| compound | system | method | remark | change in electron Schottky barrier height on polarization reversal (P away from minus toward the electrode) [eV] |
|---|---|---|---|---|
| a shorted capacitor of polar (Pca21) Hf0.5Zr0.5O2 (001) between W(110) electrodes | 8 cation planes thick, ordered alloy, bcc W strained to fit the film, abrupt single-domain model, polarization counted from cubic fluorite, with Mo in place of the metal of the electrode's first plane at its top interface, at the bottom electrode | TASK on r2SCAN+rVV10 geometries | the same calculation in r2SCAN+rVV10 missed its lab check; includes any change in the interface's bonding | -0.57 |
| slab of Pca2_1 Hf0.5Zr0.5O2(111) in contact on both sides with the (111) surface of short-circuited iridium electrodes | 6 cation planes thick, ordered alloy, fcc Ir strained to fit the film, abrupt single-domain model, polarization counted from cubic fluorite, with 1/2 O removed for each outermost cation at its top interface, at the top electrode | TASK on r2SCAN+rVV10 geometries | the same calculation in r2SCAN+rVV10 missed its lab check; includes any change in the interface's bonding | 0.02 |